Simulation summary

According to DFT (r2SCAN), triclinic SrY<sub>4</sub>Si<sub>3</sub>O<sub>13</sub>(01-1) surface in P1 has a surface energy of 1.3 J m⁻².
At the DFT (r2SCAN) level, monoclinic TiGe<sub>2</sub>Si<sub>9</sub>N<sub>16</sub>(30-1) surface in Pm (remark: may be polar) shows a surface energy of 2.2 J m⁻².
At the DFT (r2SCAN) level, hexagonal Cd<sub>2</sub>Hf<sub>5</sub>N<sub>4</sub>(0001) surface in P6<sub>3</sub>/mmc shows a surface energy of 0.8 J m⁻².
At the DFT (r2SCAN) level, orthorhombic SrBeF<sub>4</sub>(201) surface in Cmcm shows a surface energy of 0.5 J m⁻².
At the DFT (r2SCAN) level, monoclinic AuAl(31-1) surface in C2/m shows a surface energy of 0.9 J m⁻².
At the DFT (r2SCAN) level, tetragonal Sr<sub>2</sub>MgTeO<sub>6</sub>(114) surface in I4/m shows a surface energy of 1.5 J m⁻².
At the r2SCAN+rVV10 level, the (011) surface of LiGaO2 in Pnma shows a surface energy of 1.5 J m⁻².
At the r2SCAN+rVV10 level, rhombohedral CsLa<sub>2</sub>YTe<sub>4</sub>(0001) surface in R-3m shows a surface energy of 0.4 J m⁻².
According to DFT (r2SCAN), orthorhombic SmMnSi<sub>2</sub>(061) surface in Cmcm has a surface energy of 1.2 J m⁻².
At the DFT (r2SCAN) level, orthorhombic Zr<sub>3</sub>AlGe<sub>2</sub>Si<sub>3</sub>(011) surface in Cmcm shows a surface energy of 1.6 J m⁻².
At the DFT (r2SCAN) level, monoclinic KBa<sub>7</sub>V<sub>4</sub>O<sub>16</sub>TeI(001) surface in Cm shows a surface energy of 0.1 J m⁻².
According to DFT (r2SCAN), monoclinic Sr<sub>3</sub>Hf<sub>2</sub>Ta<sub>2</sub>N<sub>8</sub>(001) surface in C2/m has a surface energy of 1.2 J m⁻².